{"formula": "orthorhombic Zn2CdTe3", "sg": "Cmc21, no. 36", "case": "neutral vacant zinc site (Va_{Zn}), 36-atom cell, μ_i = μ_i(pure element)", "xc": "PBEsol", "energy of formation [eV]": 2.19}
{"formula": "Li2FeAlO4", "sg": "Pmn21", "xc": "LDA", "largest local spin magnetic moment μ_spin [Bohr magnetons]": 3.532}
{"formula": "SrTl3", "case": "(111)-cut slab, roughly 8 Å in thickness, outermost Sr sites occupied by Ba", "xc": "HSE06", "computed band gap [eV]": 0.00}
{"formula": "trigonal ruthenium triiodide", "sg": "P-31m, no. 162", "case": "atomically thin sheet, 1L nanosheet", "xc": "HSE06+D3(BJ)", "ionization energy [eV]": 6.06}
{"formula": "tetragonal CsNaHgTe2", "sg": "I-4m2, no. 119", "xc": "LDA", "computed largest E_g near the Fermi energy [eV]": 0.402, "computed energy gap between occupied and unoccupied states [eV]": 0.402}
{"formula": "HfNbSn", "sg": "I4/mmm", "case": "(001) surface, 15.2 Å film", "xc": "BEEF-vdW", "remark": "doubtful: it includes the strain energy of another functional's geometry", "surface energy γ [J/m^2]": 1.19}
{"formula": "paramontroseite vanadium(IV) oxide", "experiment": "VO2 (II): formation enthalpy = -721 kJ/mol (298 K)", "xc": "LDA", "remark": "doubtful: it includes the strain energy of another functional's geometry", "formation energy from the elements [eV atom⁻¹]": -2.76}
{"formula": "cubic Mn5Cr3Co4Ge4", "sg": "P-43m, no. 215", "xc": "LDA (VWN)", "remark": "doubtful: it includes the strain energy of another functional's geometry", "alloy formation enthalpy from the F-43m parent compounds Cr2CoGe and Mn2CoGe [meV/atom]": -26.03}
{"formula": "LaIrSn", "sg": "P-62m", "case": "(10-10) surface, 12.9 Å film", "xc": "r2SCAN", "average DOS within approximately ±0.2 eV of the Fermi level [states/eV per atom]": 0.713}
{"formula": "trigonal Pt2Al3", "sg": "P-3m1, no. 164", "case": "magnesium dopant on a platinum site (Mg_{Pt}), 1 in every 18 substituted", "xc": "r2SCAN", "average DOS within approximately ±0.4 eV of the Fermi level [states/eV per atom]": 0.170}
{"formula": "monoclinic BaSrIn4O8", "sg": "Pm, no. 6", "xc": "LDA", "orientationally averaged effective hole mass (harmonic average) [m₀]": 1.441}
{"formula": "monoclinic Cs3KAg2Sb2", "sg": "Pm, no. 6", "case": "gold dopant on a silver site (Au_{Ag}), 1 in every 8 substituted", "xc": "SOGGA", "computed largest E_g near the Fermi energy [eV]": 1.006, "computed energy gap between occupied and unoccupied states [eV]": 1.006}
{"formula": "Tl2Au4S3", "sg": "Pmmn", "case": "Ni substituting for Au (site 2 of 2), 1 in 16", "experiment": "undoped Tl2Au4S3 (phase not stated): band gap = 1.63 eV (direct)", "xc": "HISS", "remark": "doubtful: the cell isn't fully relaxed", "computed largest E_g near the Fermi energy [eV]": 1.907, "computed energy gap between occupied and unoccupied states [eV]": 1.907, "net spin magnetic moment per cell [Bohr magnetons]": 1, "largest local spin magnetic moment μ_spin [Bohr magnetons]": 0.919}
{"formula": "rhombohedral potassium metathioborate", "sg": "R-3c, no. 167", "case": "sodium dopant on a potassium site (Na_{K}), 1 in every 6 substituted", "xc": "r²SCAN+rVV10", "remark": "doubtful: it includes the strain energy of another functional's geometry", "ΔE_sub [eV]": 0.48}
{"formula": "orthorhombic cadmium(II) telluride", "sg": "Pbca, no. 61", "case": "(110) facet, 9.0 Å thick layer", "experiment": "bulk CdTe (phase not stated): band gap = 1.5 eV (bulk crystal)", "xc": "HSE06", "computed band gap [eV]": 2.00}
{"formula": "orthorhombic Zr2Zn3", "sg": "Fdd2, no. 43", "case": "(100) facet, 9.3 Å thick layer", "xc": "HSE12s", "vacuum work function [eV]": 3.69}
{"formula": "monoclinic Li2BrI", "sg": "Cm, no. 8", "case": "selenium dopant on a bromine site (Se_{Br}) (site 1 of 2), 1 in every 12 substituted", "xc": "TASK", "net spin magnetic moment per cell [Bohr magnetons]": 1, "largest local spin magnetic moment μ_spin [Bohr magnetons]": 0.379}
{"formula": "cubic TaMo3", "sg": "Fm-3m, no. 225", "xc": "PBEsol", "average DOS within approximately ±0.2 eV of the Fermi level [states/eV per atom]": 0.489, "mean magnitude of the group velocity on the Fermi surface [10⁵ m/s]": 6.922}
{"formula": "Nb2Sn", "sg": "I4/mmm", "case": "(001) surface, 9.1 Å film", "xc": "MACE-MPA-0 (machine-learned potential)", "surface energy γ [J/m^2]": 2.75}
{"formula": "Hg6S5Te", "sg": "C2", "case": "Cl substituting for S (site 3 of 3), 1 in 15", "xc": "HSE06+D3(BJ)", "remark": "doubtful: it includes the strain energy of another functional's geometry", "ΔE_sub [eV]": 0.64}
{"formula": "Ti2TaRuAl4", "sg": "Pmm2", "case": "neutral Al vacancy (site 1 of 4), 32-atom cell", "xc": "HSE03", "average DOS within approximately ±0.4 eV of the Fermi level [states/eV per atom]": 0.546}
{"formula": "cubic perovskite BaMoO3", "sg": "Pm-3m, no. 221", "case": "manganese dopant on a molybdenum site (Mn_{Mo}), 1 in every 8 substituted", "xc": "AM05", "remark": "doubtful", "spin polarisation of the electronic states near the Fermi level [%]": 12.59}
{"formula": "tetragonal CoNiCu3Al5", "sg": "P4mm, no. 99", "xc": "PET-OMat-S (machine-learned potential)", "lowest optical phonon frequency at Γ (imaginary shown as negative) [cm^-1]": 82.32}
{"formula": "Cu2HgSnSSe3", "sg": "Cm", "case": "Bi substituting for Se (site 1 of 2), 1 in 12", "xc": "LDA", "remark": "doubtful: it includes the strain energy of another functional's geometry", "ΔE_sub [eV]": 1.29}